Computed values

With r2SCAN, we obtain for ScNiAuZn in F4̄3m, #216 a R at λ = 450 nm of 43 %, a R at λ = 550 nm of 52 %, a R at λ = 633 nm of 58 % and a R at λ = 650 nm of 60 %.

With r2SCAN, we obtain for Hf₃Zr₃CoAs₂ in P6̄2m, #189 a ΔEf of -0.79 eV per atom.